Compound & System & Method & Remark & Result \\
\hline
Si vacancy with added 2 H near the interface of Si₃N₄ on Si(001) & depth in Si = 1.2 Å, relative to interface 1 & TASK & one site in one model; one charge is only metastable; includes a wider rearrangement of the stack; the same calculation in HSE06 missed its lab check & transition level above valence band of Si (+2/+1) -0.93 eV; transition level above valence band of Si (+2/0) -1.10 eV; transition level above valence band of Si (+1/0) -1.28 eV; transition level above valence band of Si (0/-1) 1.86 eV; transition level above valence band of Si (0/-2) 1.63 eV \\
Si vacancy with added 2 H near the interface of Si₂N₂O on Si(001) & depth in Si = 3.5 Å, relative to interface 1 & HSE06 & one site in one model; includes a wider rearrangement of the stack; an unsure charge correction; a broken-symmetry spin state; this method missed its lab check & transition level above valence band of Si (+1/0) 0.85 eV \\
Si vacancy near the interface of HfO₂/SiO₂ on Si (001) & in Si, d = 1.7 Å from interface 1 (top Si(001) face/SiO₂), site CN = 4 (Si) & TASK & one site in one model; one charge is only metastable; a nearby site is lower; a lower state of another sort isn't counted; the defect moves or rebonds away from this site; includes a wider rearrangement of the stack; the same calculation in HSE06 missed its lab check & transition level above valence band of Si (+2/+1) -0.11 eV \\
Si vacancy near the interface of nitrided SiO2 on Si(110) & 8.4 Å into the Si from interface 1, Si coordination 4 & r2SCAN & one site in one model; one charge is only metastable; the same calculation in HSE06 missed its lab check & transition level above valence band of Si (+2/+1) -0.23 eV; transition level above valence band of Si (+1/0) -0.01 eV \\
O vacancy near an interface of the Hf₀.₅Zr₀.₅O₂/SiO₂/Si(001) stack & 3.6 Å into the amorphous Hf0.5Zr0.5O2 from interface 2, the first interface of SiO2 with Hf0.5Zr0.5O2, at a site bonded to 1 Hf + 3 Zr & TASK & one site in one model; one charge is only metastable; the glass itself may hold the carrier; the defect moves or rebonds away from this site; a nearby site is lower; a lower state of another sort isn't counted; not converged with the cell's size; a lower structure may be missing; the same calculation in HSE06 missed its lab check & transition level above valence band of Si (+2/+1) 1.12 eV \\
N on the Si site near the interface of HfO₂ on Si(001) & 1.8 Å deep in Si, interface 1, top HfO₂/Si(001) interface & HSE06 & one site in one model; one charge is only metastable; includes a wider rearrangement of the stack; this method missed its lab check & transition level above valence band of Si (+1/-1) -0.37 eV; transition level above valence band of Si (0/-1) -0.91 eV; transition level above valence band of Si (-1/-3) 1.83 eV \\
O vacancy near an interface of the ZrO₂/SiO₂/Si(001) stack & located 4.7 Å into the amorphous ZrO₂ film from interface 3, the second SiO₂/ZrO₂ interface, bonded to 3 Zr atoms & HISS & one site in one model; one charge is only metastable; the defect moves or rebonds away from this site; a lower structure may be missing; the same calculation in HSE06 missed its lab check & transition level above valence band of Si (+2/+1) 2.49 eV \\
near-interfacial V_O (H added) in Si₄O₅N₂/Si(001) & within non-crystalline Si₄O₅N₂, 4.7 Å from interface no. 1 & TASK & one site in one model; one charge is only metastable; its depth differs with its charge; the same calculation in HSE06 missed its lab check & transition level above valence band of Si (0/-1) 1.56 eV \\